CuMg14MnO16 (space group Pmmm) was studied in r2SCAN+U, where its stiffness coefficient c11 equals 289 GPa, its stiffness coefficient c12 equals 118 GPa, its stiffness coefficient c13 equals 106 GPa, its stiffness coefficient c22 equals 273 GPa, its stiffness coefficient c23 equals 121 GPa and its stiffness coefficient c33 equals 269 GPa.

Within r2SCAN+rVV10, RbCu2TaSe4 (space group No. 40) is found to have a stiffness coefficient c11 of 47.3 GPa, a stiffness coefficient c12 of 12.1 GPa, a stiffness coefficient c13 of 13.0 GPa, a stiffness coefficient c22 of 37.5 GPa, a stiffness coefficient c23 of 16.9 GPa and a stiffness coefficient c33 of 77.7 GPa.

NaCoH2BP2O9 (space group No. 14) was studied in r2SCAN+U, where its stiffness coefficient c46 equals -6.8 GPa.

Within DFT (r2SCAN), SrLaGe2 (space group Pmc21) is found to have a stiffness coefficient c44 of 32.7 GPa, a stiffness coefficient c55 of 53.1 GPa and a stiffness coefficient c66 of 35.5 GPa.

ordered CoGe0.5Si0.5 (space group No. 4) was studied in DFT (r2SCAN), where its stiffness coefficient c11 equals 343 GPa, its stiffness coefficient c12 equals 145 GPa, its stiffness coefficient c13 equals 145 GPa, its stiffness coefficient c22 equals 344 GPa, its stiffness coefficient c23 equals 143 GPa and its stiffness coefficient c33 equals 329 GPa.

Ti2SnTaO8 (space group No. 65) was studied in r2SCAN+U, where its stiffness coefficient c44 equals 116 GPa, its stiffness coefficient c55 equals 110 GPa and its stiffness coefficient c66 equals 50.1 GPa.

VCrCoIr (space group Pmmm) was studied in DFT (r2SCAN), where its stiffness coefficient c44 equals 127 GPa, its stiffness coefficient c55 equals 152 GPa and its stiffness coefficient c66 equals 145 GPa.

Within DFT (r2SCAN), half-Heusler YPdBi is found to have a stiffness coefficient c11 of 139 GPa, a stiffness coefficient c12 of 60.4 GPa and a stiffness coefficient c44 of 44.1 GPa.

CoGa2 (space group No. 70) was studied in DFT (r2SCAN), where its stiffness coefficient c11 equals 237 GPa, its stiffness coefficient c12 equals 86.3 GPa, its stiffness coefficient c13 equals 50.3 GPa, its stiffness coefficient c22 equals 196 GPa, its stiffness coefficient c23 equals 40.8 GPa and its stiffness coefficient c33 equals 228 GPa.

Fr2MgF4 (space group I4/mmm) was studied in DFT (r2SCAN), where its stiffness coefficient c11 equals 66.1 GPa, its stiffness coefficient c12 equals 32.8 GPa, its stiffness coefficient c13 equals 18.8 GPa, its stiffness coefficient c33 equals 39.1 GPa, its stiffness coefficient c44 equals 12.8 GPa and its stiffness coefficient c66 equals 37.8 GPa.

Within DFT (r2SCAN), Y2RuPdC (space group No. 123) is found to have a stiffness coefficient c11 of 215 GPa, a stiffness coefficient c12 of 48.6 GPa, a stiffness coefficient c13 of 56.8 GPa, a stiffness coefficient c33 of 428 GPa, a stiffness coefficient c44 of 29.6 GPa and a stiffness coefficient c66 of 27.7 GPa.

Pd2AuZn2 (space group No. 127) was studied in DFT (r2SCAN), where its stiffness coefficient c11 equals 149 GPa, its stiffness coefficient c12 equals 143 GPa, its stiffness coefficient c13 equals 124 GPa, its stiffness coefficient c33 equals 207 GPa, its stiffness coefficient c44 equals 55.4 GPa and its stiffness coefficient c66 equals 19.2 GPa.